compound & symmetry & lab value & theory & static permittivity \\
\hline
trigonal Na3AlF6 & P-31c & Na3AlF6 (P21/c): static permittivity 6 (bulk value) & r²SCAN+rVV10 & 4 \\
tetragonal CsK5O2I2 & P4/mmm & - & r²SCAN+rVV10 & 11 \\
trigonal Rb2GeF6 & - & - & r2SCAN & 6 \\
tetragonal Tl2I3Br & P4/nmm & - & r²SCAN+rVV10 & 20 \\
Li2CO3 & Cmc21 & Li2CO3 (C2/c): static permittivity 4.9 (291 K, at 0.2 MHz) & r2SCAN & 5 \\
Cs3AuO & P63/mmc & - & r2SCAN & 11 \\
monoclinic Sr3As11P3 & P21 & - & r²SCAN+rVV10 & 16 \\
rhombohedral Cs8Ta7SbF48 & R-3 & - & r2SCAN & 7 \\
tetragonal CsClF & I4/mmm & - & HSE06 & 11 \\
orthorhombic BeB2S4 & Pna21 & - & r2SCAN & 8 \\
arsenopyrite-type RuSbTe & P21/c & - & r²SCAN+rVV10 & 30 \\
orthorhombic LaP3O9 & C2221 & - & r2SCAN & 7 \\
rhombohedral LiSnBr3 & R3c & - & r²SCAN+rVV10 & 17 \\
rhombohedral LiMgH3 & R3c & - & r2SCAN & 10 \\
monoclinic K2LiVO4 & C2/m & - & r2SCAN & 8 \\
trigonal CaMg5Sb4 & P-3m1 & - & r²SCAN+rVV10 & 20 \\